Computed values

| crystal | theory | remark | result |
|---|---|---|---|
| a-Ge0.47Se0.37As0.16 | r2SCAN+rVV10 | a learned potential made the glass; its conductivities tend to be high | Cahill-Pohl minimum thermal conductivity at 300 K 0.41 W/(m K); Cahill-Pohl minimum thermal conductivity at high temperature 0.42 W/(m K); longitudinal speed of sound 3.10 km/s; transverse speed of sound 1.74 km/s |
| amorphous aluminum silicon oxynitride (Si/(Al+Si) = 0.5, N/(N+O) = 0.27) | a learned potential | - | density 2.767 g/cm³; number density 82.451 atoms/nm³; mean coordination of the cations 4.146 |
| amorphous Al65Na35 oxide | r2SCAN+rVV10 | a learned potential made the glass; this method failed its lab check; its conductivities tend to be low | Allen-Feldman thermal conductivity (600 K) 1.26 W/(m K) |
| a-S0.62Ge0.38 | a learned potential | - | density 2.929 g/cm³; number density 37.149 atoms/nm³; mean coordination 2.721 |